According to r2SCAN+rVV10, a slab model of the orthorhombic Pca21 Hf₀.₅Zr₀.₅O₂ (010) surface (free-standing, 6 cation layers) (polar c axis, alternating Hf and Zr planes, under -1.5% biaxial strain, clean surfaces) (remark: not checked against measurements) has an effective coordination number in cation layer 1 (counted from the surface, mean of both faces) of 5.5, an effective coordination number in cation layer 2 (counted from the surface, mean of both faces) of 6.9 and an effective coordination number in cation layer 3 (counted from the surface, mean of both faces) of 6.9.
At the r2SCAN+rVV10 level, an antipolar o-ZrO₂ (001) film (Pbca, freestanding, 6 cation layers thick) (Miller indices referred to a 10.1 × 5.3 × 5.1 Å cell, 5 H₂O adsorbed per 53 Å² surface cell on each side) (remark: not checked against measurements; some molecules are loosely bound and turn easily; sensitive to the arrangement of H) shows an effective coordination number in cation layer 1 (counted from the face with the higher vacuum level) of 6.9, an effective coordination number in cation layer 2 (counted from the face with the higher vacuum level) of 6.8, an effective coordination number in cation layer 3 (counted from the face with the higher vacuum level) of 6.8, an effective coordination number in cation layer 4 (counted from the face with the higher vacuum level) of 6.8, an effective coordination number in cation layer 5 (counted from the face with the higher vacuum level) of 6.8 and an effective coordination number in cation layer 6 (counted from the face with the higher vacuum level) of 6.7.
At the r2SCAN+rVV10 level, a free-standing (101) film of 8 cation layers cut from polar orthorhombic (Pca21) HfO2 (polar axis c, with 3 H2O taken up on each face per 36 Å² cell) (remark: not checked against measurements; it may have no barrier to the lower form; only metastable) shows an effective coordination number in cation layer 1 (counted from the polarization's positive face) of 6.5, an effective coordination number in cation layer 2 (counted from the polarization's positive face) of 6.6, an effective coordination number in cation layer 3 (counted from the polarization's positive face) of 6.6, an effective coordination number in cation layer 4 (counted from the polarization's positive face) of 6.6, an effective coordination number in cation layer 5 (counted from the polarization's positive face) of 6.6 and an effective coordination number in cation layer 6 (counted from the polarization's positive face) of 6.5.